First-principles data

compound	space group	case	theory	remark	smallest magnesium–fluorine separation at maximum stress between atoms that were neighbours at zero strain [Å]	d_max(Mg–F) at peak stress over pairs that are neighbors at zero strain [Å]
MgF2	P42/mnm	rutile-type structure, in tension along [001], other stresses relaxed	r2SCAN meta-GGA	past the first instability in r2SCAN	1.87	2.34